{"compound": "Ti3Al3Si2C4", "space_group": "#156", "system": "neutral point defect Va_Al (site 2 of 3), 48-atom cell, chemical potentials of the pure elements", "method": "DFT-PBEsol", "ΔEf [eV]": 4.12}
{"compound": "Pt2Al3", "space_group": "#164", "system": "neutral point defect Va_Al (6-fold site), Al-rich limit, 30-atom supercell", "method": "PET-OMat-S (machine-learned potential)", "ΔEf [eV]": 2.05}
{"compound": "Hf5N5O2", "space_group": "#12", "system": "neutral point defect Va_N (site 2 of 3), 36-atom cell, chemical potentials of the pure elements", "method": "PET-MAD-S 1.6 (machine-learned potential)", "ΔEf [eV]": 4.52}
{"compound": "In3PAs2", "space_group": "P3m1", "system": "neutral As vacancy (site 2 of 2), 24-atom cell, from the pure elements", "method": "DFT-PBEsol", "remark": "doubtful", "ΔEf [eV]": 2.34}
{"compound": "MoB2", "space_group": "P63/mmc", "system": "neutral Mo vacancy, 48-atom cell, B-rich", "method": "DFT-PBEsol", "ΔEf [eV]": 2.13}
{"compound": "Ga3AlP3As", "space_group": "R3m", "system": "neutral P vacancy (site 2 of 3), 32-atom cell, from the pure elements", "method": "revPBE", "remark": "doubtful: it includes the strain energy of another functional's geometry", "ΔEf [eV]": 2.89}
{"compound": "InCuGa2O4", "space_group": "#187", "system": "neutral point defect O_i, 32-atom cell, chemical potentials of the pure elements", "method": "DFT-PBEsol", "ΔEf [eV]": -0.61}
{"compound": "ordered In0.5Ga0.5Se0.5Te0.5", "space_group": "#187", "system": "neutral point defect Ga_In, 32-atom cell, chemical potentials of the pure elements", "method": "PET-OMAD-S (machine-learned potential)", "remark": "doubtful: it includes the strain energy of another functional's geometry", "ΔEf [eV]": -0.16}
{"compound": "Ba2CuO2Br", "space_group": "R-3m", "system": "neutral Ba vacancy, 24-atom cell, from the pure elements", "method": "SevenNet-0 (machine-learned potential)", "ΔEf [eV]": 5.30}
{"compound": "ordered Sn0.5Ge0.5Se0.5Te0.5", "space_group": "#160", "system": "neutral point defect Va_Sn, 28-atom cell, chemical potentials of the pure elements", "method": "MACE-MPA-0 (machine-learned potential)", "ΔEf [eV]": 0.47}
{"compound": "MnAl2O4 spinel", "space_group": "Fd-3m", "system": "neutral Al vacancy, 28-atom cell, from the pure elements", "method": "DFT-r2SCAN", "ΔEf [eV]": 8.12}
{"compound": "CsMn2P2", "space_group": "I4/mmm", "system": "neutral Mn vacancy, 25-atom cell, from the pure elements", "method": "DFT-PBEsol", "ΔEf [eV]": 1.72}